DFT (r2SCAN) gives AlRu4Ti3 in Pmmm an ε2^inter(0.5 eV) of 36, an ε2^inter(0.75 eV) of 13, an ε2^inter(1 eV) of 8.3, an ε2^inter(1.25 eV) of 6.5, an ε2^inter(1.5 eV) of 16 and an ε2^inter(2 eV) of 32.